At the DFT (r2SCAN) level, Ga3HfY [#63] shows an yttrium electric field gradient (Vzz) of -2.09 ×10²¹ V/m², an Y quadrupolar asymmetry parameter ηQ of 0.05, a hafnium electric field gradient (Vzz) of -9.81 ×10²¹ V/m², a Hf quadrupolar asymmetry parameter ηQ of 0.20, a Hf quadrupolar coupling constant CQ (absolute value) of 799 MHz and a highest Hf NQR frequency of 171 MHz.
At the r2SCAN+U level, Na2SrUF8 [I-4m2] shows a strontium electric field gradient (Vzz) of -1.67 ×10²¹ V/m², a Sr quadrupolar asymmetry parameter ηQ of 0.08, a Sr quadrupolar coupling constant CQ (absolute value) of 12.3 MHz, a highest Sr NQR frequency of 2.05 MHz, a fluorine electric field gradient (Vzz) of 3.31 ×10²¹ V/m² and a F quadrupolar asymmetry parameter ηQ of 0.30.
According to DFT (r2SCAN), Na2SH2Se [#26] has a sodium electric field gradient (Vzz) of -0.48 ×10²¹ V/m², a Na quadrupolar asymmetry parameter ηQ of 0.66, a Na quadrupolar coupling constant CQ (absolute value) of 1.19 MHz, a highest Na NQR frequency of 0.640 MHz, a selenium electric field gradient (Vzz) of 42.5 ×10²¹ V/m² and a Se quadrupolar asymmetry parameter ηQ of 0.00.
According to DFT (r2SCAN), Cu2Ba3Si4 [#12] has a copper electric field gradient (Vzz) of 6.43 ×10²¹ V/m², a Cu quadrupolar asymmetry parameter ηQ of 0.29, a Cu quadrupolar coupling constant CQ (absolute value) of 34.2 MHz and a highest Cu NQR frequency of 17.3 MHz.
At the DFT (r2SCAN) level, GaRh2La [#59] shows a gallium electric field gradient (Vzz) of -4.54 ×10²¹ V/m², a Ga quadrupolar asymmetry parameter ηQ of 0.84, a Ga quadrupolar coupling constant CQ (absolute value) of 18.8 MHz and a highest Ga NQR frequency of 10.4 MHz.
At the DFT (r2SCAN) level, Sn4NiFe [#124] shows an iron electric field gradient (Vzz) of 0.35 ×10²¹ V/m², a Fe quadrupolar asymmetry parameter ηQ of 0.00, a nickel electric field gradient (Vzz) of -3.54 ×10²¹ V/m², a Ni quadrupolar asymmetry parameter ηQ of 0.00, a Ni quadrupolar coupling constant CQ (absolute value) of 13.9 MHz and a highest Ni NQR frequency of 6.93 MHz.
At the r2SCAN+U level, RuRhNiO6 [#163] shows a ruthenium electric field gradient (Vzz) of 1.81 ×10²¹ V/m², a Ru quadrupolar asymmetry parameter ηQ of 0.00, a Ru quadrupolar coupling constant CQ (absolute value) of 20.1 MHz, a highest Ru NQR frequency of 6.04 MHz, an oxygen electric field gradient (Vzz) of -4.22 ×10²¹ V/m² and an O quadrupolar asymmetry parameter ηQ of 0.75.
According to DFT (r2SCAN), Co2YSiP [#107] has a silicon electric field gradient (Vzz) of 3.49 ×10²¹ V/m², a Si quadrupolar asymmetry parameter ηQ of 0.00, a phosphorus electric field gradient (Vzz) of 3.73 ×10²¹ V/m² and a P quadrupolar asymmetry parameter ηQ of 0.00.
According to DFT (r2SCAN), Sc2SbSe [#59] has a scandium electric field gradient (Vzz) of -2.70 ×10²¹ V/m², a Sc quadrupolar asymmetry parameter ηQ of 0.02, a Sc quadrupolar coupling constant CQ (absolute value) of 14.4 MHz, a highest Sc NQR frequency of 3.08 MHz, an antimony electric field gradient (Vzz) of 1.77 ×10²¹ V/m² and a Sb quadrupolar asymmetry parameter ηQ of 0.56.
At the DFT (r2SCAN) level, Cr4Co8Al3Ge [R-3m] shows a germanium electric field gradient (Vzz) of -0.03 ×10²¹ V/m².
According to r2SCAN+rVV10, AlPb2CsCl8 [#2] has an aluminum electric field gradient (Vzz) of 0.68 ×10²¹ V/m², an Al quadrupolar asymmetry parameter ηQ of 0.12, an Al quadrupolar coupling constant CQ (absolute value) of 2.41 MHz and a highest Al NQR frequency of 0.722 MHz.
According to DFT (r2SCAN), HfMg15 [#187] has a hafnium electric field gradient (Vzz) of 4.51 ×10²¹ V/m², a Hf quadrupolar asymmetry parameter ηQ of 0.00, a Hf quadrupolar coupling constant CQ (absolute value) of 367 MHz and a highest Hf NQR frequency of 78.7 MHz.
According to r2SCAN+rVV10, Ba4SbBr3 [P2/c] has an antimony electric field gradient (Vzz) of -2.13 ×10²¹ V/m², a Sb quadrupolar asymmetry parameter ηQ of 0.61, a Sb quadrupolar coupling constant CQ (absolute value) of 28.0 MHz and a highest Sb NQR frequency of 7.89 MHz.
At the r2SCAN+U level, PaMn2F11 [#15] shows a manganese electric field gradient (Vzz) of 4.27 ×10²¹ V/m², a Mn quadrupolar asymmetry parameter ηQ of 0.44, a Mn quadrupolar coupling constant CQ (absolute value) of 34.1 MHz and a highest Mn NQR frequency of 9.87 MHz.
According to DFT (r2SCAN), La5PdGe2 [Pbam] has a palladium electric field gradient (Vzz) of -10.5 ×10²¹ V/m², a Pd quadrupolar asymmetry parameter ηQ of 0.88, a Pd quadrupolar coupling constant CQ (absolute value) of 167 MHz, a highest Pd NQR frequency of 45.1 MHz, a germanium electric field gradient (Vzz) of -3.40 ×10²¹ V/m² and a Ge quadrupolar asymmetry parameter ηQ of 0.98.
At the DFT (r2SCAN) level, InPd4Si [#62] shows an indium electric field gradient (Vzz) of 9.69 ×10²¹ V/m², an In quadrupolar asymmetry parameter ηQ of 0.77, an In quadrupolar coupling constant CQ (absolute value) of 181 MHz, a highest In NQR frequency of 28.7 MHz, a silicon electric field gradient (Vzz) of 0.94 ×10²¹ V/m² and a Si quadrupolar asymmetry parameter ηQ of 0.19.
According to DFT (r2SCAN), Ir2Rh3Y2B4 [#69] has an yttrium electric field gradient (Vzz) of -6.80 ×10²¹ V/m², an Y quadrupolar asymmetry parameter ηQ of 0.85, a boron electric field gradient (Vzz) of 0.68 ×10²¹ V/m², a B quadrupolar asymmetry parameter ηQ of 0.70, a B quadrupolar coupling constant CQ (absolute value) of 0.665 MHz and a highest B NQR frequency of 0.358 MHz.
According to DFT (r2SCAN), BiYCa2O6 [#148] has a calcium electric field gradient (Vzz) of 4.34 ×10²¹ V/m², a Ca quadrupolar asymmetry parameter ηQ of 0.00, a Ca quadrupolar coupling constant CQ (absolute value) of 4.29 MHz, a highest Ca NQR frequency of 0.918 MHz, an yttrium electric field gradient (Vzz) of 5.72 ×10²¹ V/m² and an Y quadrupolar asymmetry parameter ηQ of 0.00.
According to DFT (r2SCAN), In3Mg5Ba2 [#72] has a barium electric field gradient (Vzz) of 3.50 ×10²¹ V/m², a Ba quadrupolar asymmetry parameter ηQ of 0.02, a Ba quadrupolar coupling constant CQ (absolute value) of 20.0 MHz and a highest Ba NQR frequency of 9.99 MHz.
According to DFT (r2SCAN), Sc3NiPd [P21/m] has a nickel electric field gradient (Vzz) of -7.48 ×10²¹ V/m², a Ni quadrupolar asymmetry parameter ηQ of 0.66, a Ni quadrupolar coupling constant CQ (absolute value) of 29.3 MHz, a highest Ni NQR frequency of 15.7 MHz, a palladium electric field gradient (Vzz) of -8.81 ×10²¹ V/m² and a Pd quadrupolar asymmetry parameter ηQ of 0.21.
According to DFT (r2SCAN), Zn2Ni9Zr [#166] has a zirconium electric field gradient (Vzz) of 8.87 ×10²¹ V/m², a Zr quadrupolar asymmetry parameter ηQ of 0.00, a Zr quadrupolar coupling constant CQ (absolute value) of 37.7 MHz, a highest Zr NQR frequency of 11.3 MHz, a zinc electric field gradient (Vzz) of -0.19 ×10²¹ V/m² and a Zn quadrupolar asymmetry parameter ηQ of 0.00.
According to DFT (r2SCAN), In9Ag4Y11 [#65] has a silver electric field gradient (Vzz) of 2.67 ×10²¹ V/m² and an Ag quadrupolar asymmetry parameter ηQ of 0.78.
According to r2SCAN+rVV10, MgNaAsTe3 [#11] has a sodium electric field gradient (Vzz) of 0.67 ×10²¹ V/m², a Na quadrupolar asymmetry parameter ηQ of 0.27, a Na quadrupolar coupling constant CQ (absolute value) of 1.68 MHz, a highest Na NQR frequency of 0.850 MHz, a magnesium electric field gradient (Vzz) of -0.72 ×10²¹ V/m² and a Mg quadrupolar asymmetry parameter ηQ of 0.15.
According to DFT (r2SCAN), TlMnNpS4 [P21/m] has a thallium electric field gradient (Vzz) of 6.49 ×10²¹ V/m², a Tl quadrupolar asymmetry parameter ηQ of 0.20, a manganese electric field gradient (Vzz) of 4.82 ×10²¹ V/m², a Mn quadrupolar asymmetry parameter ηQ of 0.64, a Mn quadrupolar coupling constant CQ (absolute value) of 38.5 MHz and a highest Mn NQR frequency of 10.8 MHz.
According to r2SCAN+rVV10, C36H30Cl4O2P2Ti [P-1] has an oxygen electric field gradient (Vzz) of 10.2 ×10²¹ V/m², an O quadrupolar asymmetry parameter ηQ of 0.01, an O quadrupolar coupling constant CQ (absolute value) of 6.31 MHz and a highest O NQR frequency of 1.89 MHz.
According to DFT (r2SCAN), ZrCu3Zn9 [C2/m] has a zirconium electric field gradient (Vzz) of 2.70 ×10²¹ V/m², a Zr quadrupolar asymmetry parameter ηQ of 0.60, a Zr quadrupolar coupling constant CQ (absolute value) of 11.5 MHz and a highest Zr NQR frequency of 3.25 MHz.
According to r2SCAN+rVV10, C20H18N2O8 [P-1] has a nitrogen electric field gradient (Vzz) of 2.15 ×10²¹ V/m², a N quadrupolar asymmetry parameter ηQ of 0.71, a N quadrupolar coupling constant CQ (absolute value) of 1.06 MHz and a highest N NQR frequency of 0.983 MHz.
According to r2SCAN+rVV10, La4SnP2 [Cmcm] has a tin electric field gradient (Vzz) of -8.36 ×10²¹ V/m², a Sn quadrupolar asymmetry parameter ηQ of 0.25, a phosphorus electric field gradient (Vzz) of -0.54 ×10²¹ V/m² and a P quadrupolar asymmetry parameter ηQ of 0.06.
According to DFT (r2SCAN), ScHf2Ni2 [P4/mbm] has a scandium electric field gradient (Vzz) of 4.85 ×10²¹ V/m², a Sc quadrupolar asymmetry parameter ηQ of 0.00, a Sc quadrupolar coupling constant CQ (absolute value) of 25.8 MHz, a highest Sc NQR frequency of 5.52 MHz, a hafnium electric field gradient (Vzz) of 13.2 ×10²¹ V/m² and a Hf quadrupolar asymmetry parameter ηQ of 0.14.
At the DFT (r2SCAN) level, LaRhGeF [P4/nmm] shows a lanthanum electric field gradient (Vzz) of -2.43 ×10²¹ V/m², a La quadrupolar asymmetry parameter ηQ of 0.00, a La quadrupolar coupling constant CQ (absolute value) of 12.1 MHz, a highest La NQR frequency of 2.60 MHz, a rhodium electric field gradient (Vzz) of -0.01 ×10²¹ V/m² and a germanium electric field gradient (Vzz) of -1.32 ×10²¹ V/m².
At the DFT (r2SCAN) level, CuAg2SiS4 [#82] shows a copper electric field gradient (Vzz) of -0.26 ×10²¹ V/m², a Cu quadrupolar asymmetry parameter ηQ of 0.00, a Cu quadrupolar coupling constant CQ (absolute value) of 1.40 MHz, a highest Cu NQR frequency of 0.700 MHz, a silicon electric field gradient (Vzz) of -0.06 ×10²¹ V/m² and a Si quadrupolar asymmetry parameter ηQ of 0.00.
At the r2SCAN+rVV10 level, Rb4HCl3 [#65] shows a hydrogen electric field gradient (Vzz) of -0.006 ×10²¹ V/m², a H quadrupolar asymmetry parameter ηQ of 0.30, a H quadrupolar coupling constant CQ (absolute value) of 0.0004 MHz and a highest H NQR frequency of 0.0003 MHz.